First-principles data

We ran r²SCAN+rVV10 on PaB12 (Fm-3m) and found that its bulk modulus K is 249 GPa. When KCu$_{3}$Sb$_{2}$ (C2/m, no. 12) is calculated with r2SCAN, the bulk modulus K is 36 GPa.